First-principles data

DFT (r2SCAN) predicts that Au2 In1 Sc1 Sn1 Th1 (space group P-4m2, No. 115) has a formation energy per atom of -0.75 eV/atom.
DFT (r2SCAN) gives CaSi2Sb (space group P-1) a ρ$_{calc}$ of 3.48 g/cm³, a formation energy with respect to competing phases of 96 meV atom⁻¹, a cohesive energy E$_{c}$ of 3.94 eV/atom and a density of states at the Fermi level of 0.12 per eV per atom.
DFT (r2SCAN) predicts that TiVS2 (space group P63/mmc) has a modulus of elasticity in shear of 86 GPa and an E-modulus of 204 GPa.
r2SCAN+rVV10 gives SmAlSF4 (space group Pm) a formation energy per atom of -3.63 eV/atom.
DFT (r2SCAN) predicts that La2 O5 Sr2 (space group P2$_{1}$/m, No. 11) has a formation energy per atom of -3.33 eV/atom.
r2SCAN+rVV10 gives GeV3OS4 (space group Pbam) a volume of 16.4 Å³ per atom.
DFT (r2SCAN) predicts that Hf2 Si1 Ta4 W6 (space group R-3m, No. 166) has a formation energy per atom of -0.14 eV/atom.
DFT (r2SCAN) gives Co1 Fe1 Si1 (space group P-62m, No. 189) a maximum local magnetic moment of 2.57 μ_B, a saturation magnetization of 1.06 T, an unsigned degree of spin polarisation at E$_{F}$ of 48 % and a ferromagnetic stabilization energy relative to the lowest competing magnetic order of 90 meV per magnetic atom.